First-principles data

When Sn(Si)^{0} in Sn3SiGe4 (Cm, no. 8) (biaxial ε∥ = -0.5%, (11-20) plane in the ordered lattice's basis, cell size 32 atoms, μi at pure-element values) is calculated with SevenNet-0 (machine-learned potential), the energy of formation is -0.07 eV.

When a neutral Cu vacancy in KCu4Se3 (P4/mmm) (32-atom cell, from the pure elements) is calculated with PET-OMAD-S (machine-learned potential), the energy of formation is 0.11 eV.

When V(C)^{0} (site 2 of 5) in SnSi4C5 (P3m1, no. 156) (30-atom host supercell, chemical potentials taken from the elemental phases) is calculated with MACE-MPA-0+D3(BJ) (machine-learned potential), the energy of formation is -0.78 eV.

We ran LDA on H(i)^{0} in Al2GaN3 (P2, no. 3) (24-atom host supercell, chemical potentials taken from the elemental phases) (remark: doubtful: it includes the strain energy of another functional's geometry) and found that its energy of formation is 2.88 eV.

We ran PBEsol on V(Cs)^{0} in NiCsCl3 (P63/mmc, no. 194) (30-atom host supercell, chemical potentials taken from the elemental phases) and found that its energy of formation is 4.20 eV.

When V(C)^{0} in In4CN3 (Pm-3m, no. 221) (32-atom host supercell, chemical potentials taken from the elemental phases) is calculated with SevenNet-l3i5 (machine-learned potential), the energy of formation is -3.16 eV.

We ran PET-OMAD-S (machine-learned potential) on V(Pt)^{0} (site 3 of 3) in PdPt3Si2 (C222, no. 21) (24-atom host supercell, chemical potentials taken from the elemental phases) (remark: doubtful) and found that its energy of formation is 1.93 eV.

We ran PET-MAD-S 1.6 (machine-learned potential) on V(Hf)^{0} in Ir2TiHfSi4 (Pm, no. 6) (32-atom host supercell, chemical potentials taken from the elemental phases) and found that its energy of formation is 1.39 eV.

When S(Se)^{0} in a sheet of Sn2SeS3 (36-atom host supercell, chemical potentials taken from the elemental phases) is calculated with PBEsol (remark: doubtful: it includes the strain energy of another functional's geometry), the energy of formation is -0.13 eV.

When V(Te)^{0} (next to 4 Bi and 2 Sb) in a sheet of BiSbSe2Te (20-atom host supercell, chemical potentials taken from the elemental phases) is calculated with r²SCAN (remark: doubtful: it includes the strain energy of another functional's geometry), the energy of formation is 1.80 eV.

When a neutral Al vacancy (next to 8 Al, 3 Nb and 1 Ta) in TaNbAl6 (C2/m) (24-atom cell, from the pure elements) is calculated with PBEsol, the energy of formation is 2.82 eV.

When V(Cd)^{0} (next to 1 Se and 3 Te) in Cd2SeTe (R3m, no. 160) (28-atom host supercell, chemical potentials taken from the elemental phases) is calculated with SevenNet-l3i5 (machine-learned potential), the energy of formation is 1.69 eV.

When a neutral Sc interstitial in InGaSc2N4 (P3m1) (32-atom cell, from the pure elements) is calculated with PBE, the energy of formation is 2.53 eV.

When V(S)^{0} (site 5 of 6) in HgCdS2 (P3m1, no. 156) (36-atom host supercell, chemical potentials taken from the elemental phases) is calculated with WC, the energy of formation is 2.35 eV.

We ran LDA on H(i)^{0} in AgMgSb (I-4m2, no. 119) (+1.2% biaxial (001) strain, 24-atom supercell, elemental reference states) (remark: doubtful: it includes the strain energy of another functional's geometry) and found that its energy of formation is 0.88 eV.

We ran rev-vdW-DF2 on a neutral Mo vacancy (site 4 of 4) in MoSTe (P3m1) (36-atom cell, from the pure elements) and found that its energy of formation is 2.63 eV.

When V(Sn)^{0} (next to 6 Au) in Sn2CuAu (P-6m2, no. 187) (32-atom host supercell, chemical potentials taken from the elemental phases) is calculated with PBE (remark: doubtful: it includes the strain energy of another functional's geometry), the energy of formation is 1.20 eV.

We ran PBEsol on a neutral Se vacancy (site 2 of 3) in Sn4S5Se3 (Cm) (24-atom cell, from the pure elements) and found that its energy of formation is 1.26 eV.

When Li(i)^{0} in YLaCl6 (P-6, no. 174) (24-atom host supercell, chemical potentials taken from the elemental phases) is calculated with PBEsol, the energy of formation is -0.02 eV.

When Sn(Ge)^{0} (site 5 of 9) in SnGe9Si2 (P3m1, no. 156) (36-atom host supercell, chemical potentials taken from the elemental phases) is calculated with PET-MAD-S 1.6 (machine-learned potential), the energy of formation is 0.28 eV.

When a neutral Cr-on-Fe antisite in CrFeB4 (P-6m2) (24-atom cell, from the pure elements) is calculated with PBE (remark: doubtful: it includes the strain energy of another functional's geometry), the energy of formation is 0.05 eV.

When a neutral Ga-on-Al antisite (6-fold site) in GaAlO3 (Cm) (30-atom cell, from the pure elements) is calculated with PBE, the energy of formation is 2.97 eV.

We ran PBEsol on a neutral Zn vacancy (site 1 of 2) in MgZn4O5 (Imm2) (30-atom cell, from the pure elements) and found that its energy of formation is 5.74 eV.

When V(Hf)^{0} in hafnon (HfSiO4) (36-atom host supercell, chemical potentials taken from the elemental phases) is calculated with PBE (remark: doubtful), the energy of formation is 17.65 eV.